First-principles data

We ran HSE06 on a nitrogen dangling bond with two Si neighbours and one Ga neighbour plus an added F atom, near the interface of Si₃N₄ grown on the polar faces of Al₀.₂₅Ga₀.₇₅N (amorphous Si₃N₄ on Al₀.₂₅Ga₀.₇₅N(0001) (metal polarity), interface 1, 1.1 Å into the Si₃N₄) (remark: one site in one model; the site was built around H, so may be tight; a lower structure may be missing; the passivant also bonds to other atoms; not checked against measurements) and found that its binding energy (positive if bound) relative to interstitial F 4.7 Å into the amorphous Si3N4 (Fermi level at the VBM of Al0.25Ga0.75N) is -0.47 eV.